DFT results

Formula; Space group; Case; Method; Result; measured
Ag2PdF6; P-3m1; -; DFT (r2SCAN); "density 6.42 g/cm³; cohesive energy 3.08 eV/atom"; -
Cs2Tl7I9; Fmm2; -; DFT (PBE); formation energy -0.82 eV per atom; -
AlOI; Pmmn; -; rev-vdW-DF2; volume 19.3 Å³ per atom; -
SrMg2Sb2; P-3m1; -; DFT (r2SCAN); "density 4.15 g/cm³; energy above competing phases -119 meV/atom; cohesive energy 3.00 eV/atom"; density 4.2 g/cm³ (Al2CaSi2 type, X-ray density)
CuAlPN3; C2221; -; r2SCANh; volume 9.8 Å³ per atom; -
Cs2PdBr5; I4/mmm; -; r2SCAN+rVV10; volume 36.5 Å³ per atom; -
NaMn2AsTe; P2/m; -; r2SCAN+rVV10; "largest atomic moment 4.17 μB; magnetisation 0.00 T; lead of parallel spins over the best other order -290 meV per magnetic atom"; -
GaAl2P3; Cmc21; -; r2SCANh; volume 20.4 Å³ per atom; -
LaAc3Te6; R-3c; -; r2SCAN+rVV10; formation energy -1.86 eV per atom; -
CsTaI6; P-31c; -; r2SCAN+rVV10; "density 4.52 g/cm³; energy above competing phases 101 meV/atom; cohesive energy 3.01 eV/atom"; -
KMn2CuSb2; I41md; -; DFT (r2SCAN); volume 24.6 Å³ per atom; -
Zr2WFe3; P63/mmc; -; DFT (PBE); magnetic moment 0.00 μB per atom; -
CaO2H2; Pmmn; -; DFT (PBE); magnetic moment 0.00 μB per atom; -
SrBe3O4; P-62c; spin-unpolarized; DFT (PBE); formation energy -2.75 eV per atom; -
GdPdSn; Pnma; -; DFT (PBE); formation energy -0.91 eV per atom; -
PbGe(AsO4)2; C2/m; -; DFT (r2SCAN); magnetic moment 0.00 μB per atom; -